1. baddeleyite-type hafnium oxide, complex of a titanium-on-hafnium substitution and a magnesium-on-hafnium substitution (Ti_Hf–Mg_Hf): HSE06 hybrid DFT (remark: Mg_Hf–Ti_Hf(-4) may not be converged) complex binding energy for Mg_Hf (q = -2) + Ti_Hf (q = -2) → (Mg_Hf–Ti_Hf) (q = -4) (> 0 is attractive) -0.69 eV
2. 4H-silicon carbide, complex of a chlorine-on-carbon substitution and an arsenic-on-silicon substitution (Cl_C–As_Si): r2SCAN meta-GGA (remark: As_Si–Cl_C(+4) may not be converged) complex binding energy for As_Si (q = +1) + Cl_C (q = +3) → (As_Si–Cl_C) (q = +4) (> 0 is attractive) -1.99 eV
3. bixbyite indium oxide, complex of a fluorine-on-oxygen substitution and a carbon-on-oxygen substitution (F_O–C_O): r2SCAN meta-GGA (remark: the host may rearrange around C_O–F_O(+5); C_O–F_O(+5) may not be converged; the host may rearrange around C_O(+4)) complex binding energy for C_O (q = +4) + F_O (q = +1) → (C_O–F_O) (q = +5) (> 0 is attractive) -1.16 eV
4. zincblende gallium arsenide (space group No. 216), complex of a carbon-on-arsenic substitution and a boron-on-gallium substitution (C_As–B_Ga): HSE06 hybrid DFT complex binding energy for p-type limit, E_F = E_v (> 0 is attractive) -0.35 eV, complex binding energy for E_F = E_v + E_g/2 (> 0 is attractive) -0.35 eV, complex binding energy for n-type limit, E_F = E_c (> 0 is attractive) -0.35 eV, complex binding energy for neutral pair from neutral constituents (> 0 is attractive) -0.35 eV